In the lab, NiAl (Pm-3m) shows a density of 5.9 g/cm³ (298 K). Calculations on NiAl (nickel monoaluminide) (#166) with DFT (PBE) yield a lattice parameter along the a axis of 2.731 angstrom, a c-axis length of 11.71 angstrom, a density ρ of 5.643 g/cm^3, a mean nearest-neighbour (NN) spacing of 2.509 angstrom, a shortest Al–neighbor distance in the first coordination shell of 2.509 angstrom and a longest Al bond length in the first coordination shell of 2.731 angstrom.